WC gives Hf₂ScCu₃Al₆ in #12 (remark: doubtful: it includes the strain energy of another functional's geometry) an E_mix (ref. HfCuAl₂ and ScCuAl₂, both P4/mmm) of -3.435 meV atom⁻¹.